Lu2ScCuO6 [P-1] / PBEsol / formation energy -2.86 eV/atom
orthorhombic Ta$_{6}$CrMo$_{5}$ [Immm, no. 71] / r2SCAN / formation energy -0.13 eV/atom
monoclinic RuSe$_{4}$ [C2/m, no. 12] / r2SCAN+rVV10 (remark: doubtful: it includes the strain energy of another functional's geometry) / formation energy -0.20 eV/atom
orthorhombic Ta$_{5}$Nb$_{3}$N$_{8}$ [Amm2, no. 38] / PBEsol / formation energy -1.28 eV/atom
tetragonal TiRh$_{4}$Al$_{5}$ [P4/mmm, no. 123] / PET-OMAD-S (machine-learned potential) / formation energy -0.94 eV/atom
orthorhombic Ag$_{2}$GeS$_{2}$Te [Imm2, no. 44] / r2SCAN / formation energy -0.23 eV/atom
Sc4Ni3In [R-3m] / r2SCAN / formation energy -0.45 eV/atom
orthorhombic Ag$_{2}$Se$_{3}$ [Immm, no. 71] / AM05 (remark: doubtful: it includes the strain energy of another functional's geometry) / formation energy 0.11 eV/atom
rhombohedral Zn$_{2}$HfPbO$_{6}$ [R3, no. 146] / SevenNet-0 (machine-learned potential) / formation energy -1.86 eV/atom
monoclinic Ti$_{2}$Pt$_{2}$Se$_{5}$Te$_{3}$ [Pm, no. 6] / PET-OMat-S (machine-learned potential) (remark: doubtful: it includes the strain energy of another functional's geometry) / formation energy -0.63 eV/atom
Ba2IrZnO6 [Fm-3m] / LDA (remark: doubtful: it includes the strain energy of another functional's geometry) / formation energy -2.33 eV/atom
HfNi2Sb [Fm-3m] / r2SCAN (remark: doubtful: it includes the strain energy of another functional's geometry) / formation energy -0.40 eV/atom